Computed values

We ran DFT (r2SCAN) on orthorhombic Al2Mn3Th in Cmmm, #65 and found that its volume is 18.0 Å³ per atom.
We ran hybrid DFT (HSE06) on α-PbO2 in Pbcn and found that its computed least direct gap is 0.30 eV, its density is 9.80 g/cm³ and its energy above competing phases is 14 meV/atom. In the lab, it shows a density of 9.8 g/cm³ (α, columbite, X-ray density).
We ran r2SCAN+rVV10 on orthorhombic Br2Na5PS4 in Amm2, #38 and found that its static dielectric constant is 7.2.
We ran linear response in PBEsol on BiPdTe in P213 and found that its electron-phonon coupling λ is 0.40.